Computed values

When CsSrInBr6 (P312) is calculated with r2SCAN + spin-orbit coupling, the energy separation of the spin-split valence bands is 84 meV and the energy separation of the spin-split conduction bands is 0.00 meV. We ran r2SCAN + spin-orbit coupling on Cu2InAlS4 (I-42m) and found that its energy separation of the spin-split valence bands is 1 meV, its spin-splitting parameter α of the valence band is 0.10 eV Å, its energy separation of the spin-split conduction bands is 0.00 meV and its spin-splitting strength α in the conduction band is 0.07 eV Å. When RbMgAsCl6 (P312) is calculated with r2SCAN + spin-orbit coupling, the energy separation of the spin-split valence bands is 14 meV and the energy separation of the spin-split conduction bands is 170 meV. We ran r2SCAN + spin-orbit coupling on Ti3W2O12 (Pbcn) and found that its energy separation of the spin-split valence bands is 0.00 meV, its spin-splitting parameter α of the valence band is 0.00 eV Å, its energy separation of the spin-split conduction bands is 0.00 meV and its spin-splitting strength α in the conduction band is 0.00 eV Å. We ran r2SCAN + spin-orbit coupling on lovozerite-type Na8ZrSi6O18 and found that its energy separation of the spin-split valence bands is 0.00 meV, its spin-splitting parameter α of the valence band is 0.00 eV Å, its energy separation of the spin-split conduction bands is 0.00 meV and its spin-splitting strength α in the conduction band is 0.00 eV Å. We ran r2SCAN + spin-orbit coupling on K4HF3 (Pm-3m) and found that its energy separation of the spin-split valence bands is 0.00 meV, its spin-splitting parameter α of the valence band is 0.00 eV Å, its energy separation of the spin-split conduction bands is 0.00 meV and its spin-splitting strength α in the conduction band is 0.00 eV Å. When LiSr2NTe (P4/mmm) is calculated with r2SCAN + spin-orbit coupling, the energy separation of the spin-split valence bands is 0.00 meV, the spin-splitting parameter α of the valence band is 0.00 eV Å, the energy separation of the spin-split conduction bands is 0.00 meV and the spin-splitting strength α in the conduction band is 0.00 eV Å. When C8H10N4O2 (P2_1/c) is calculated with r2SCAN + spin-orbit coupling, the energy separation of the spin-split valence bands is 0.00 meV, the spin-splitting parameter α of the valence band is 0.00 eV Å, the energy separation of the spin-split conduction bands is 0.00 meV and the spin-splitting strength α in the conduction band is 0.00 eV Å.